{"formula": "unsupported (111) nanosheet comprising 6 cationic layers of m-HfO2 (P21/c)", "case": "bare, Al_Hf (1) with H_i (1) per 49 Å² cell, both in the first subsurface cation layer", "xc": "one-shot HSE06 on r2SCAN+rVV10 orbitals and geometries", "remark": "the same calculation in r2SCAN+rVV10 missed its lab check", "E_seg (referenced to the film center, negative if favorable) [eV per Al]": -0.298}